Calculated properties

## GaAs(110) clean surface, neutral Si atom on As's site, 1.35 nm² slab cell
r²SCAN+rVV10 results
Bader charge of the Si atom (in the top atomic layer): -0.20 e
Bader charge of the Si atom (in the second atomic layer): -0.17 e
Bader charge of the Si atom (in the third atomic layer): -0.18 e
Bader charge of the Si atom (in the fourth atomic layer): -0.16 e
Bader charge of the Si atom (in the sixth atomic layer): -0.16 e

## InAlP2 in P-4m2, Si interstitial defect (Si_i)
r2SCAN meta-GGA results
Bader charge of the Si atom (defect charge +3): 1.42 e
Bader charge of the Si atom (defect charge +2): 0.88 e
Bader charge of the Si atom (defect charge 0): 0.68 e
Bader charge of the Si atom (defect charge -1): 0.66 e
Bader charge of the Si atom (defect charge -2): 0.56 e